1. Ta4Al2CN (P-3m1, trigonal): PBEsol bulk modulus 214 GPa
2. TaW3SSe7 (Cm, monoclinic), neutral tungsten on the selenium site (WSe) (site 1 of 7), 24-atom cell: TASK DOS within ~0.4 eV of EF 0.373 states/eV per atom
3. LaFe2C2 (Fddd, orthorhombic): HSE06 calculated band-gap energy 0.00 eV
4. ZrCo2P2 (P-3m1): SevenNet-l3i5 (machine-learned potential) atomic volume 14.0 A^3/atom
5. BaIrAs2, (001) film, about 11 Å thick (on the ordered crystal's own axes), with Ni for the outermost Ir: HSE06 calculated band-gap energy 0.00 eV
6. RaCa2As2 (P-3m1, trigonal): HISS calculated band-gap energy 2.32 eV
7. Co3Al3Si (R-3m), Bi substituting for Si, 1 in 4: HSE06 (remark: doubtful) total magnetization of the cell 7.417 μ_B
8. (001)-oriented Y2Al surface (Pnma, orthorhombic), 14.1 Å film: optB88-vdW DOS within ~0.2 eV of EF 1.061 states/eV per atom